| crystal | case | functional | remark | O 1s XPS binding energy shift (initial-state approximation) referenced to the mean of all O sites in the defect-free film [eV] | initial-state O 1s core-level binding energy shift relative to the same atom in the defect-free structure [eV] |
|---|---|---|---|---|---|
| InGaZnO₄ with an amorphous structure | O atom (bonded to 2 In, 1 Ga and 1 Zn; to 1 In, 1 Ga and 1 Zn without the defect; 3.54 Å from the defect) at interstitial H (charge -1; as a hydroxyl; nearest metals Ga at 2.4 Å, In at 2.5 Å, In at 2.7 Å, In at 2.9 Å and In at 3.1 Å) | r²SCAN | not checked against measurements; a learned potential made the glass; metals trap two of the electrons, and in HSE06 such forms are almost never as stable as charge +1; includes a lasting rearrangement of the glass; without the cell's charged background, about 0.2 eV higher per unit of positive charge; with the core hole its sign may differ | 0.04 | 0.52 |